Calculated properties

According to DFT (PBE), Ga2 N3 Y1 in P3m1, no. 156 has a reciprocal of the direction-averaged inverse hole effective mass of 1.054 m₀.

According to DFT (PBEsol), ordered Si₀.₂₅Ge₀.₇₅O₂ in Immm, no. 71 has a reciprocal of the direction-averaged inverse hole effective mass of 1.265 m₀, an arithmetic mean of the Voigt and Reuss shear moduli of 145.2 GPa, a polycrystalline Young's modulus (Hill) of 363.2 GPa, a highest Γ-point phonon frequency of the simulation cell of 847.2 cm⁻¹, a ΔE_mix vs. P42/mnm GeO₂ and P42/mnm SiO₂ of 16.87 meV/atom and a Poisson's ratio (Hill) of 0.251.

At the LDA (VWN) level, NaCl-type SrTe ((001) biaxial strain, ε = +0.8%) shows a reciprocal of the direction-averaged inverse hole effective mass of 0.326 m₀.

According to DFT (PBEsol), CsAu in Pm-3m (-3.6% uniaxial strain along [001]) has a reciprocal of the direction-averaged inverse hole effective mass of 0.128 m₀, an energy difference ΔE with respect to the unstrained lattice of 2.151 meV/atom and a uniaxial stress (tension positive) of -0.513 GPa.

According to DFT (PBEsol), NaCl-type CsF has a reciprocal of the direction-averaged inverse hole effective mass of 1.812 m₀, an arithmetic mean of the Voigt and Reuss shear moduli of 10.95 GPa, a polycrystalline Young's modulus (Hill) of 28.80 GPa, a C11 of 50.36 GPa and a C12 of 13.88 GPa. As measured, it has a shear modulus of 9.61 GPa (NaCl structure, polycrystal, 298 K, Voigt-Reuss-Hill average of single-crystal constants, from single-crystal elastic constants), a Young's modulus of 25.41 GPa (NaCl structure, polycrystal, 298 K, Voigt-Reuss-Hill average of single-crystal constants, from single-crystal elastic constants), a C11 of 44.06 GPa (NaCl structure, single crystal, 298 K, adiabatic, ultrasonic) and a C12 of 15.4 GPa (rocksalt).

At the SCAN level, Pb3 Sr1 Te4 in Pm3̄m, no. 221 shows a reciprocal of the direction-averaged inverse hole effective mass of 0.115 m₀.

According to DFT-LDA, rock-salt LiBr in Fm-3m has a reciprocal of the direction-averaged inverse hole effective mass of 0.993 m₀.

According to DFT (PBE), Be1 S2 Zn1 in P3m1, no. 156 has a reciprocal of the direction-averaged inverse hole effective mass of 0.563 m₀.

According to DFT (PBEsol), Ga1 P1 ((001) biaxial strain, ε = -0.8%) has a reciprocal of the direction-averaged inverse hole effective mass of 0.209 m₀, an arithmetic mean of the Voigt and Reuss shear moduli of 53.37 GPa, a polycrystalline Young's modulus (Hill) of 133.4 GPa, an energy difference ΔE with respect to the unstrained lattice of 1.288 meV/atom and a mean biaxial stress (tension positive) of -1.205 GPa. Experimentally, unstrained Ga1 P1 (F-43m) has a hole mass of 0.6 m_e (single value), a shear modulus of 56.5 GPa and a Young's modulus of 140 GPa.

At the RPBE level, C1 Ge1 in R3̄m, no. 166 (+2.4% strain along the [0001] axis, no transverse cell relaxation) shows a reciprocal of the direction-averaged inverse hole effective mass of 0.267 m₀, an energy difference ΔE with respect to the unstrained lattice of 7.924 meV/atom and a uniaxial stress (tension positive) of 8.129 GPa.

At the WC level, Ba3 Pb1 Se4 in Pm3̄m, no. 221 (remark: doubtful) shows a reciprocal of the direction-averaged inverse hole effective mass of 0.223 m₀.

At the LAK level, zinc-blende CdTe in F-43m (at 3 GPa) shows a reciprocal of the direction-averaged inverse hole effective mass of 0.227 m₀. In experiments on CdTe (zincblende, F-43m) at ambient pressure, the hole mass is 0.75 m_e (300 K).

At the DFT (PBE) level, Al1 Ba1 Ge1 H1 in P3m1, no. 156 ((0001) biaxial strain, ε = -1%) (remark: doubtful) shows a reciprocal of the direction-averaged inverse hole effective mass of 0.491 m₀.

At the DFT (PBEsol) level, Al2 As1 Ga1 P2 in Cm, no. 8 shows a reciprocal of the direction-averaged inverse hole effective mass of 0.291 m₀, an arithmetic mean of the Voigt and Reuss shear moduli of 45.46 GPa, a polycrystalline Young's modulus (Hill) of 114.9 GPa, a Poisson's ratio (Hill) of 0.264 and a Vickers hardness HV from an empirical formula of 6.864 GPa.

According to DFT (PBEsol), MgAl2O4 spinel in Fd-3m (-2% uniaxial strain along [001]) (remark: doubtful) has a reciprocal of the direction-averaged inverse hole effective mass of 3.731 m₀.

According to DFT (PBEsol), w-BN in P6₃mc, no. 186 has a reciprocal of the direction-averaged inverse hole effective mass of 0.693 m₀, an arithmetic mean of the Voigt and Reuss shear moduli of 389.7 GPa, a polycrystalline Young's modulus (Hill) of 875.6 GPa, a C11 of 952.4 GPa, a C12 of 140.7 GPa and a C13 of 62.21 GPa. Measurements on BN (cubic, F-43m) find a shear modulus of 409 GPa (isotropic average). Measurements on BN (α, P63/mmc) find a Young's modulus of 84.83 GPa (ceramic, 298 K, hot-pressed, parallel to pressing direction).